Computed values

NH$_{2}$/NH-terminated β-Si$_{3}$N$_{4}$(10-10) (4.5 NH$_{2}$/nm², 4.5 NH/nm²), etch step (*N)3Si(NH2) + H2O(g) → (*N)3Si(OH) + NH3(g) (H2O replacing NH2), lateral cell size: 1.32 nm² / transition-state theory on r2SCAN+rVV10 (remark: this method missed its lab check on barriers) / log10(r/s⁻¹) for barrier crossing per vacant site from the gas at 1 Torr and 25 °C -10.3 / log10(r/s⁻¹) for barrier crossing per vacant site from the gas at 1 Torr and 250 °C -5.1 / log10(r/s⁻¹) for barrier crossing per vacant site from the gas at 1 Torr and 600 °C -2.3 / log10 of the rate constant in s⁻¹ for reaction from the adsorbed state at 25 °C -9.1 / log10 of the rate constant in s⁻¹ for reaction from the adsorbed state at 250 °C -0.2 / log10 of the rate constant in s⁻¹ for reaction from the adsorbed state at 600 °C 4.5